Calculated properties

bare Co(0001) vs. a-SiO2 (4.1 OH/nm²), initial uptake of MoO2Br2 with no inhibitor, precursor at 10 Pa
functional: transition-state theory on r2SCAN+rVV10 (no better than guessing on published processes)
remark: this method missed its lab check on sticking probabilities; first steps on ideal surfaces, not a film's selectivity; one patch of a glass that a learned potential made; the limits are for a further step that takes 1 s or no time; the slab has a lower form; this approach missed its lab check on selectivity; uptake on Co(0001) may be too high
lower limit of the common logarithm of the Co(0001)-to-SiO2 uptake-rate ratio at 250 °C: 2.2
lower limit of the common logarithm of the Co(0001)-to-SiO2 uptake-rate ratio at 400 °C: 2.8
lower limit of the common logarithm of the Co(0001)-to-SiO2 uptake-rate ratio at 550 °C: 3.2
upper end of the range of log10(rate on Co(0001) / rate on SiO2) for uptake at 250 °C: 4.6
upper end of the range of log10(rate on Co(0001) / rate on SiO2) for uptake at 400 °C: 4.7
upper end of the range of log10(rate on Co(0001) / rate on SiO2) for uptake at 550 °C: 4.7